Simulation summary

Q: What does r2SCAN meta-GGA give for oxygen interstitial (O_i) in a-In-Ga-Zn-O with In:Ga:Zn = 1:3:2 (at a site where it rests at charge 0 as a peroxide ion, with O bonded to Zn at 2.06 Å, In at 2.16 Å, Zn at 2.17 Å, and O bonded to Zn at 1.94 Å, Zn at 1.99 Å) (remark: a learned potential made the glass; not checked against measurements, and a related check on crystals missed; a single hole may be bound too weakly; one site in one model)?
A: The effective correlation energy U is 0.09 eV.

Q: What does r2SCAN meta-GGA give for an In atom (bonded to 6 O; 2.89 Å from the defect) at interstitial H (charge +1; as a hydroxyl; nearest metals Ga at 2.5 Å, Ga at 2.6 Å, Ga at 2.7 Å, In at 2.8 Å and Zn at 2.8 Å) in a-InGaZnO$_{4}$ obtained at a quenching rate of 270 K ps⁻¹ (remark: such values missed their lab check, which had only other elements; a learned potential made the glass)?
A: The quadrupole coupling C_Q of ¹¹⁵In is -272 MHz and the field-gradient asymmetry η is 0.52.

Q: What does scalar-relativistic r²SCAN give for a pair of neutral B and N atoms in vacuum (projectile: N, target: B at rest, energy: lab frame, scattering: classical, potential: repulsive part, state: lowest found) (remark: not checked against measurements)?
A: The nuclear stopping cross section (at 230 eV) is 126 eV Å², the nuclear stopping cross section (at 689 eV) is 170 eV Å², the nuclear stopping cross section (at 2296 eV) is 197 eV Å² and the nuclear stopping cross section (at 6887 eV) is 186 eV Å².

Q: What does HSE06 hybrid DFT give for germanium-doped tetragonal ZrO$_{2}$ (P42/nmc) at 6.25% cation substitution, dopants stacked in consecutive adjacent cation planes normal to the polar structure's b axis (supercell of Zr$_{30}$Ge$_{2}$O$_{64}$, σ$_{ij}$ = 0 for all components) (remark: not checked against measurements)?
A: The calculated band gap (counting any defect levels) is 5.83 eV.

Q: What does HSE06 on r²SCAN geometries give for an O atom (bonded to 3 In; to 4 In without the defect; 2.99 Å from the defect) at interstitial H (charge -1; as a hydroxyl; nearest metals Ga at 2.4 Å, Ga at 2.6 Å, Zn at 2.6 Å, In at 2.7 Å and In at 2.8 Å) in amorphous mixed oxide of indium, gallium and zinc in the atomic proportions 5:1:3 (remark: such values missed their lab check; a learned potential made the glass; it may ionize in a larger cell; metals trap two of the electrons, and in HSE06 such forms are almost never as stable as charge +1; includes a lasting rearrangement of the glass)?
A: The quadrupole coupling C_Q of ¹⁷O is 6.42 MHz.

Task: estimate the rev-vdW-DF2//r²SCAN+rVV10 result for the reaction [C4H9O3P]H* + Hf(NMe2)4 → [C4H9O3P]Hf(NMe2)3* + HNMe2 (Hf(NMe2)4 = tetrakis(dimethylamido)hafnium) at a full inhibitor layer of butylphosphonic acid (bound by BuPO3H2 → PC4H10O3* + ½ H2; 5.9 per nm²) on bare Mo(110) surface (A = 1.54 nm² per cell) (remark: not checked against measurements; from a constrained structure, not a true saddle).
Answer: transition-state energy (relative to the separated reactants) 5.40 eV and activation barrier (from the adsorbed state) 5.88 eV

Task: estimate the harmonic transition-state theory on RPBE//rev-vdW-DF2 result for dissociation of cyclo[CH(SiH$_{2}$)CHCHCHCH]* into cyclo[CH(SiH)CHCHCHCH]* and H* on Si-terminated C54-TiSi$_{2}$(111).
Answer: log10 of the forward rate constant in s⁻¹ (200 °C) 10.6, log10 of the forward rate constant in s⁻¹ (300 °C) 11.0, log10 of the forward rate constant in s⁻¹ (400 °C) 11.3 and log10 of the backward rate constant in s⁻¹ (300 °C, per site at unit coverages) 8.6

Task: estimate the LAK result for Ti on Hf's site in a stack of amorphous HfO$_{2}$ between TiN(001) electrodes with 5.2 more O per nm² (d = 2.6 Å from the electrode's outermost plane, interface 1, 1 N + 7 O coordination, 8.6×10¹³ cm^-2) (remark: one site in one model; not checked against measurements).
Answer: formation energy at the electrode's Fermi level (against hcp Ti and hcp Hf) 1.57 eV

Q: What does DFT-LDA give for Ga-doped rocksalt AlN with 66.7% of the cation sites substituted (fully relaxed, single Ga$_{32}$Al$_{16}$N$_{48}$ SQS) (remark: the same calculation in r2SCAN+rVV10 missed its lab check)?
A: The energy relative to the wurtzite phase is 688.7 meV per formula unit.

Task: estimate the ωB97M-V/C-PCM//B3LYP-D4 with no outer waters result for the reaction [Mg(H$_{2}$O)$_{6}$]²⁺ + C$_{3}$H$_{2}$O$_{4}$²⁻ ⇌ [Mg(C$_{3}$H$_{2}$O$_{4}$)(H$_{2}$O)$_{4}$] + 2 H$_{2}$O in aqueous solution (ligand, in any protonation state: malonate) (remark: the same calculation in ωB97M-V/SMD missed its lab check).
Answer: log10 of the binding constant at 25 °C 17.7

Task: estimate the ωB97X-D3(BJ) result for gaseous Zn(OAc) (name: (acetato)zinc).
Answer: Zn-O distance (center to ligand) 2.083 Å and O-Zn-O angle 64 degrees

Q: What does LAK on r²SCAN geometries give for an O atom (bonded to 2 In and 1 Zn; 2.87 Å from the defect) at interstitial H (charge -1; as H on metal; nearest metals Zn at 1.6 Å, Zn at 1.7 Å, Zn at 2.6 Å, Zn at 2.6 Å and Zn at 2.8 Å) in amorphous indium zinc oxide with an atomic In:Zn ratio of 1:3 (remark: such values missed their lab check; a learned potential made the glass; usually not the lowest form at this charge; includes a lasting rearrangement of the glass)?
A: The quadrupole coupling C_Q of ¹⁷O is 5.06 MHz.

Q: What does ωB97M-V//r²SCAN+rVV10 give for the reaction [C2H5S]* + HfCp(NMe2)3 → NMe2* + [C2H5S]Hf(C5H5)(NMe2)2 (HfCp(NMe2)3 = (cyclopentadienyl)tris(dimethylamido)hafnium) at a full inhibitor layer of ethanethiol (bound by EtSH + OH* → C2H5S* + H2O; 3.3 per nm²), less one molecule per cell, on a-HfO$_{2}$ with a surface OH coverage of 6.7 per nm² (A = 1.19 nm² per cell) (remark: not checked against measurements; one patch of a glass that a learned potential made)?
A: The reaction energy (from the separated reactants to the adsorbed products) is -1.09 eV.

Q: What does rev-vdW-DF2//r²SCAN+rVV10 give for the reaction Li(CO)2* + F* → Li vacancy + LiF(CO)2(g) at a top Li atom (originally bonded to 5 F) on LiF(100) (surface area of 1.18 nm² per cell) (remark: not checked against measurements; a state may be metastable)?
A: The desorption energy of the etch product is 1.72 eV.

Task: estimate the DD-r²SCAN result for Fe on Si's site in diamond cubic Si (Fd-3m) (net spin 4 μB at charge 0 and 5 μB at charge -1) (remark: the spin is unsure; such barriers missed their lab check, and real ones can be far lower).
Answer: classical capture barrier from the configuration-coordinate curves (electron capture at charge 0) 1.26 eV, Marcus capture barrier (electron capture at charge 0) 1.22 eV and Marcus capture barrier (hole capture at charge -1) 0.39 eV

Task: estimate the B3LYP-D4/C-PCM result for the fourth transition state in the aqueous cleavage of the Si-O bond of Si(OH)3-OAl(OH)3⁻ (a cluster model of a silicate of Al) by HF with H3O⁺ (3 further explicit waters, etchant at 1 mol/L, its parts already together, associative path; at this point: H transfer).
Answer: Si-O distance (bond to the leaving group) 1.834 Å and magnitude of the imaginary frequency 348 cm-1

Task: estimate the r²SCAN+rVV10 result for Ca/O co-substituted wurtzite AlN (4.17% of cation sites Ca, 4.17% of anion sites O) (fully relaxed, single Al$_{46}$Ca$_{2}$N$_{46}$O$_{2}$ SQS) (remark: the same calculation in HSE06 missed its lab check).
Answer: calculated band gap (counting any defect levels) 4.32 eV

Task: estimate the DFT (PBEsol) result for Al incorporated in place of Hf in a stack of (010)-oriented monoclinic HfO$_{2}$ between (110)-oriented molybdenum electrodes with 5.6 additional O per nm² (distance to the outermost electrode plane 3.3 Å, interface 1, in HfO$_{2}$ (monoclinic), coordination 7 O, sheet density 9.4×10¹³ cm⁻²) (remark: one site in one model; includes another atom's leaving its site).
Answer: number of Bader electrons that the electrode gains from the defect -0.47 and Bader charge of the Al atom 2.52 e

Task: estimate the rev-vdW-DF2 result for the surface step cyclo[CH$_{2}$CH$_{2}$CH$_{2}$CH$_{2}$CH$_{2}$CH]* → cyclo[CH$_{2}$CH$_{2}$CH$_{2}$CH$_{2}$CHCH]* + H* on the Ru/Si-terminated CsCl-type RuSi(110) surface (remark: not checked against measurements).
Answer: reaction energy (each species adsorbed separately) 0.07 eV

Q: What does transition-state theory on HSE06-D3(BJ)//r²SCAN+rVV10 give for (cyclopentadienyl)tris(dimethylamido)hafnium adsorbed on a full inhibitor layer of methanesulfonic acid (bound by MeSO3H + OH* → CH3SO3* + H2O; 3.4 per nm²) on amorphous SiO2 with 4.1 OH per nm² (1.45 nm² cell, gas at 10 Pa) (remark: not checked against measurements; one patch of a glass that a learned potential made; the slab has a lower form; with estimated vibrations)?
A: The log10 of the equilibrium fractional coverage by the intact molecule, ignoring reactions (250 °C) is -8.0.

Task: estimate the PBE0-D3(BJ)//ωB97X-D3(BJ) result for gaseous Zr(MeCp)⁻ (triplet, anion of: (methylcyclopentadienyl)zirconium).
Answer: electronic energy of the quintet relative to the triplet 0.20 eV

Q: What does r2SCAN meta-GGA give for the fcc Rh Σ11[1$\bar{1}$0](441)/($\bar{2}$$\bar{2}$5) ATGB (remark: a lower structure may exist; may depend on the cell's size)?
A: The radius of the largest interstitial hole, to the nearest nucleus is 2.05 Å.

Task: estimate the r2SCAN meta-GGA result for a (21$\bar{3}$3) twin boundary in hcp titanium (remark: not checked against measurements; r2SCAN puts another bulk phase lower; a lower structure may exist; may depend on the cell's size; the boundary is a wide layer).
Answer: work of separation 3.47 J/m²

Q: What does r²SCAN-D4//PBE0-D3(BJ) give for the gas-phase reaction SnCl3(iPr-amd) → SnCl3 + iPr-amd (iPr-amd: N,N'-diisopropylacetamidinato) (remark: not checked against measurements)?
A: The bond dissociation enthalpy at 298 K is 301.2 kJ/mol.